Computed values

DFT (PBEsol) run on CaWO4 [P2/c, #13], neutral O-site vacancy (VO) (4-fold site), 24-atom supercell, elemental reference states finished: defect formation enthalpy ΔHf = 5.27 eV